Formula & Symmetry & Case & Theory & Result \\
\hline
Ag$_2$GeHgSSe$_3$ & Cm & (001)-plane biaxial strain: +0.5% & PBEsol & energy relative to the unstrained cell 0.164 meV/atom; mean in-plane stress, positive in tension 0.211 GPa \\
ordered Cs$_{0.25}$Rb$_{0.25}$Li$_{0.5}$I & Imm2 & (100)-plane biaxial strain: +2% & HSE06 & calculated smallest direct gap 4.624 eV \\
BrTeTl$_3$ & C2/m & (100)-plane biaxial strain: -3% & r2SCAN & energy relative to the unstrained cell 4.568 meV/atom; mean in-plane stress, positive in tension -0.674 GPa \\
ordered Mg$_{0.2}$Cd$_{0.4}$Zn$_{0.4}$Se & Imm2 & in the MgCd$_2$Zn$_2$S$_5$ lattice & HSE06 & calculated band gap 2.60 eV \\
As$_3$Mg$_4$Na & R$\bar{3}$m & - & mBEEF & volume 22.9 Å³/atom \\
AgAu$_2$BaCa & I$\bar{4}$m2 & - & PET-OMAD-S (machine-learned potential) & lowest optical phonon at the zone centre (negative if imaginary) 53.07 cm⁻¹ \\
Pt5AlGe & P4/mmm & - & r2SCAN & energy of formation -0.60 eV/atom \\
AgAl$_3$NiPt & P4mm & - & r2SCAN & energy of formation -0.56 eV/atom \\